First-principles data

| Compound | Symmetry | System | Theory | Remark | Result |
|---|---|---|---|---|---|
| Mn5Fe2Co3 | P4/mmm | +2% biaxial strain in the (100) plane | DFT-LDA | doubtful: the average over energy may be far from the value at the Fermi level itself, and can even change the other way | density of states within about 0.2 eV of the Fermi level 1.007 states/eV per atom |
| MgTaRh₂ | P4/mmm | - | HISS+SOC | - | density of states within about 0.2 eV of the Fermi level 0.342 states/eV per atom; mean Fermi velocity 5.665 10⁵ m/s |
| In3PBi2 | P4/mmm | - | HISS | - | density of states within about 0.2 eV of the Fermi level 0.397 states/eV per atom |
| SnTl2GeP4 | Fmm2 | - | GGA-PBEsol | - | density of states within about 0.2 eV of the Fermi level 0.197 states/eV per atom |
| LaAuSbBi | Pmm2 | -3% uniaxial strain along [001] | r²SCAN | - | density of states within about 0.2 eV of the Fermi level 0.355 states/eV per atom; energy relative to the unstrained cell 2.673 meV/atom; uniaxial stress, positive in tension -1.128 GPa |
| β-MoNi₄ | - | (110) in-plane biaxial strain of +2%, no out-of-plane cell relaxation | mBEEF | - | density of states within about 0.2 eV of the Fermi level 1.039 states/eV per atom |
| Y2Pt3Pd3 | Pmmm | on the lattice of Sc2Pt3Pd3 | WC | - | density of states within about 0.2 eV of the Fermi level 0.685 states/eV per atom |
| CdAl2C | P63/mmc | on the lattice of GaAl2C | rMS-RPBEl | - | density of states within about 0.2 eV of the Fermi level 0.308 states/eV per atom |
| Cr₂NbWN₄ | P3m1 | +1.6% equibiaxial strain in (0001) | AM05 | - | density of states within about 0.2 eV of the Fermi level 0.427 states/eV per atom |
| Fe₃Rh | Fm3̄m | - | r²SCAN | - | density of states within about 0.2 eV of the Fermi level 0.332 states/eV per atom; mean Fermi velocity 5.487 10⁵ m/s; spin polarisation near the Fermi level -36.70 %; largest spin moment on one atom 3.091 μB |
| PdNiAuIn | Pmmm | - | GGA-PBEsol | - | density of states within about 0.2 eV of the Fermi level 0.275 states/eV per atom; shear modulus (Hill average) 63.76 GPa; Young's modulus (Hill average) 169.9 GPa; Poisson's ratio (Hill average) 0.332; longitudinal speed of sound in a polycrystal 4.432 km/s; transverse speed of sound in a polycrystal 2.221 km/s |
| HfVCr₂N₂ | Amm2 | in the HfVMo₂N₂ lattice | GGA-PBEsol | - | density of states within about 0.2 eV of the Fermi level 0.855 states/eV per atom; spin polarisation near the Fermi level 1.55 %; largest spin moment on one atom 1.459 μB |
| NbIr₂ | C2/m | in the CrIr₂ lattice | r²SCAN | - | density of states within about 0.2 eV of the Fermi level 0.783 states/eV per atom; shear modulus (Hill average) 196.9 GPa; Young's modulus (Hill average) 527.2 GPa; Poisson's ratio (Hill average) 0.339; longitudinal speed of sound in a polycrystal 6.368 km/s; transverse speed of sound in a polycrystal 3.145 km/s |
| BaAgAl2 | R-3m | - | MS-PBEl | - | density of states within about 0.2 eV of the Fermi level 0.766 states/eV per atom; mean Fermi velocity 4.285 10⁵ m/s |
| Ni₅AuIn₂ | I4/mmm | - | WC | - | density of states within about 0.2 eV of the Fermi level 0.937 states/eV per atom; largest spin moment on one atom 0.145 μB |
| Ga₃Sn₅ | Pmmm | - | r²SCAN | doubtful | density of states within about 0.2 eV of the Fermi level 0.424 states/eV per atom |
| HfSnS₂Te₂ | P3̄m1 | - | r2SCAN+rVV10 | - | density of states within about 0.2 eV of the Fermi level 0.169 states/eV per atom |
| PbCu₃Te₂Se₂ | Fmm2 | - | HSE | - | density of states within about 0.2 eV of the Fermi level 0.306 states/eV per atom |
| Ga₂AlSb₃ | F222 | - | GGA-PBEsol | - | density of states within about 0.2 eV of the Fermi level 0.371 states/eV per atom |
| RhSn₂ | I4/mcm | -1% equibiaxial strain in (001) | r²SCAN | - | density of states within about 0.2 eV of the Fermi level 0.386 states/eV per atom; mean in-plane stress, positive in tension -2.347 GPa |
| PdTaF6 | Fm-3m | - | SCAN | doubtful: the average over energy may be far from the value at the Fermi level itself, and can even change the other way | density of states within about 0.2 eV of the Fermi level 1.086 states/eV per atom |
| Mg₂Sc₂Li | I4/mmm | in the Mg₂Sc₂Cu lattice | GGA-PBEsol | - | density of states within about 0.2 eV of the Fermi level 1.090 states/eV per atom; shear modulus (Hill average) 27.69 GPa; Young's modulus (Hill average) 71.08 GPa; elastic constant C11 81.89 GPa; elastic constant C12 35.40 GPa; elastic constant C13 48.78 GPa |
| BaPd2As2 | C2/m | at 3 GPa | DFT-LDA | doubtful | density of states within about 0.2 eV of the Fermi level 0.480 states/eV per atom |
| UAg₂Si₂ | I4/mmm | - | TASK | - | density of states within about 0.2 eV of the Fermi level 0.663 states/eV per atom; spin polarisation near the Fermi level 70.21 %; largest spin moment on one atom 2.573 μB |